Calculated properties

r2SCAN run on argentic fluoride(010) [#60], 5.3 Å thin film finished: ionization energy = 7.71 eV
BLYP+SOC run on AlB2-type chromium diboride [#191] finished: total magnetic moment per atom = 0.27 μB/atom
r²SCAN+rVV10 run on Pd5AgZn4(101) [#123], 11.4 Å thin film finished: surface energy = 1.96 J/m^2
optB86b-vdW run on K2HfH6 [#189] finished: hole conductivity effective mass (directional harmonic mean) = 2.580 m_e